Computed values

| Compound | Symmetry | Case | Method | Remark | Result |
|---|---|---|---|---|---|
| BaPt2As2 | I4/mmm | (100) surface, 8.9 Å film | vdW-DF3-opt2 | doubtful | density of states within about 0.2 eV of the Fermi energy 0.336 states/eV per atom |
| Cd1 Rh23 Ta8 | P4/mmm, no. 123 | - | r2SCAN+SOC | - | density of states within about 0.4 eV of the Fermi energy 0.575 states/eV per atom |
| Ca1 Ga3 Ru2 | Cmcm, no. 63 | Co<sub>Ru</sub>, 1-in-8 replacement | HSE | - | substitutional energy 1.0 eV |
| Al2Te2ClI | Cm | Ti substituting for Al (next to 1 Cl), 1 in 12 | r2SCAN+D3(BJ) | - | substitutional energy -0.1 eV |
| MgPd6Ag5 | Cmmm | - | GGA-PBEsol | - | density of states within about 0.4 eV of the Fermi energy 0.489 states/eV per atom |
| MgLa2Y | I-4m2 | - | HSE | - | density of states within about 0.2 eV of the Fermi energy 1.155 states/eV per atom; ⟨v<sub>F</sub>⟩ 2.927 10⁵ m/s |
| Pd5HgSe | P4/mmm | neutral Hg vacancy, 28-atom cell, from the pure elements | SevenNet-0 (machine-learned potential) | - | formation energy E<sub>f</sub> 1.8 eV |
| Mg6YAg4 | P-6m2 | - | r²SCAN | - | a 8.561 Å; cell parameter along the c axis 3.669 Å |
| Hg2 S1 Se1 | P2<sub>1</sub>/m, no. 11 | - | PET-OMat-S+D3(BJ) (machine-learned potential) | - | compression modulus 22 GPa |
| Ti5Mo5Ge3Si3 | Cm | Zr substituting for Ti (next to 2 Ge, 2 Mo, 3 Si and 4 Ti), 1 in 10 | GGA-PBEsol | - | substitutional energy 0.1 eV |
| BaAu2GaSi | P4/nmm | neutral Ba vacancy, 30-atom cell | GGA-PBEsol | - | density of states within about 0.4 eV of the Fermi energy 0.502 states/eV per atom |
| In2AlP3 | P3m1 | Se substituting for P (site 2 of 6), 16.7% Se | HSE | - | calculated maximum bandgap in the neighbourhood of the Fermi energy 0.564 eV; calculated HOMO-LUMO energy gap ΔE<sub>HL</sub> 0.000 eV |
| Cu2 Mg1 Se3 Si1 Te1 | Cm, no. 8 | - | HSE | - | calculated lowest direct band-gap energy E<sub>dir</sub> 1.805 eV |
| Al1 Ga3 Ir2 Zr2 | Cm, no. 8 | - | GGA-PBEsol | - | formation energy per atom -0.7 eV atom⁻¹ |
| Ba3 O9 Sc1 Ti2 | P-3m1, no. 164 | N<sub>i</sub><sup>×</sup>, 30-site supercell | SOGGA | - | density of states within about 0.4 eV of the Fermi energy 0.017 states/eV per atom; net spin magnetic moment per cell 1 μ_B; maximum spin magnetic moment on a single atom 0.399 μ_B |
| Ir1 Ru5 Ti6 | Immm, no. 71 | Sc<sub>Ti</sub> (next to 2 Ir and 6 Ru), 1-in-12 replacement | r²SCAN | - | density of states within about 0.4 eV of the Fermi energy 0.316 states/eV per atom |